DFT results

PBEsol ΔSCF on r²SCAN+rVV10 geometries run on bare Pnma-NiSi(010) (shortest cell edge along b), surface Ni atom (bonded to 4 Si, and to Si of the adsorbate; level with the adsorbate-free surface's top heavy atom) beside reacted SiF2 (split into FSi (on Ni and Si) and F (on Si)), surface coverage 0.89 nm⁻² (remark: its lab check passed, but had no case like this; the thin slab distorts; the surface is metastable, as it has a lower form; other products may be lower) finished: Ni 2p3/2 CLS relative to the substrate component = -0.38 eV